DFT results

We ran PET-OMat-S (machine-learned potential) on GaAlNP in P3m1 and found that its bulk modulus K is 111 GPa.